| Compound | Case | Functional | Remark | Result |
|---|---|---|---|---|
| gas-phase dissociative electron attachment e⁻ + ZrCpF3 → ZrCpF2 + F⁻ | - | ωB97M-V//ωB97X-D3(BJ) | not checked against measurements | 0 K thermochemical threshold energy 3.10 eV |
| the gas-phase dissociation InHI → InH + I | - | PBE0-D3(BJ)//ωB97X-D3(BJ) | not checked against measurements | D_0 1.74 eV |
| gas-phase dissociative electron attachment e⁻ + Hf(CF3)(OMe)3 → Hf(CF3)(OMe)2⁻ + OCH3 | - | r2SCAN-D4//ωB97X-D3(BJ) | not checked against measurements | 0 K thermochemical threshold energy 4.63 eV |
| amorphous InGaZnO_x (In/Ga/Zn molar ratio 3/2/1) | O atom (bonded to 4 In at 2.23 to 2.33 Å), defect-free, quenched sample 1 | r2SCAN with semicore states | such values missed their lab check; a learned potential made the glass | electric quadrupole coupling constant C_Q of the O-17 nucleus -1.82 MHz |
| amorphous In-Ga-Zn oxide (In:Ga:Zn = 4:1:1) | O atom (neighbours Ga at 1.86 Å (which has 4 O), Zn at 2.12 Å (4 O), In at 2.16 Å (5 O), Zn at 2.18 Å (4 O); 2.54 Å from the defect) at an O vacancy (charge +2; the missing O was bonded to 1 In, 1 Ga and 2 Zn; nearest metals In at 2.3 Å, Zn at 2.4 Å, Zn at 2.5 Å, Ga at 3.1 Å and Zn at 3.2 Å), 1 eV broadening, energy scale calibrated to ZnO's measured peak | r2SCAN with a full core hole | not checked against measurements; a learned potential made the glass; includes a lasting rearrangement of the glass | O K-edge absorption cross section at the 1st of 2 peaks 1.02 Mb; O K-edge XANES peak height (absolute cross section, 2nd of 2 peaks) 1.13 Mb |
| Mo(C₆H₆)₂ adsorbed on amorphous Si₃N₄ with 4.3 NH₂ and 4.3 NH per nm² | coverage 0.86 per nm², intact | r2SCAN+rVV10 | not checked against measurements; one small patch, and a learned potential made the glass; the surface is metastable, as it has a lower form | electronic adsorption energy ΔE_ads, exothermic negative -0.84 eV |
| single F atom on a freestanding h-BN monolayer with one B vacancy | where it lands | r2SCAN+rVV10 | - | highest harmonic normal-mode frequency of the guest with all host atoms fixed 668 cm^-1; 2nd highest guest harmonic frequency in the rigid-sheet approximation 279 cm^-1; wavenumber of the guest's 3rd highest vibration in the harmonic approximation (sheet immobilized) 190 cm^-1 |
| Sr-substituted polar orthorhombic HfO₂ with Sr on 3.12% of cation sites and 1.56% of the O sites vacant to compensate it | (111) film at -2% biaxial strain, one quasi-random Hf31SrO63 cell, uniform polarization reversal with oxygen crossing the cation planes, through Pbcm | LDA | not checked against measurements | ferroelectric switching energy barrier 140.4 meV per formula unit; total energy change on polarization reversal with the dopant configuration frozen -1.6 meV per formula unit; ferroelectric polarization Ps along c, half of the total reversal 2P_s 63.6 μC/cm² |